Task: estimate the r²SCAN result for a substitutional gallium impurity at the rhenium site (Ga_Re) (next to 4 S and 2 Se) in orthorhombic ReMoS3Se (Pmm2, no. 25) (1 in every 4 substituted) (remark: doubtful: it includes the strain energy of another functional's geometry).
Answer: substitution energy E_sub 1.22 eV